Task: estimate the GGA-PBEsol result for polar orthorhombic (Pca21) ZrO₂ with Gd on 6.25% of the cation sites and compensating vacancies on 1.56% of the O sites (mechanically free, single SQS configuration Zr₃₀Gd₂O₆₃, uniform polarization flip, spacer layers turn polar and polar layers turn into spacers) (remark: not checked against measurements).
Answer: switching barrier 20.4 meV per formula unit, energy of the reversed state relative to the start, with the dopants left in place 6.7 meV per formula unit and spontaneous polarization (half the charge switched along c) 48.4 μC/cm²

Q: What does r²SCAN+rVV10 give for ZnO (wurtzite), Na content 16.7% and Al content 16.7% of cation sites (0 GPa, one Zn₃₂Na₈Al₈O₄₈ quasirandom supercell, lowest of the unconstrained ferroelectric switching paths found, 48 formula units) (remark: not checked against measurements)?
A: The switching barrier is 42.0 meV per formula unit.